First-principles data

compound & symmetry & functional & m$_h$* along [101] [m_e] \\
\hline
C$_{14}$H$_{18}$CuIN$_4$S$_2$ & C2/c & r2SCAN+rVV10 & 41 \\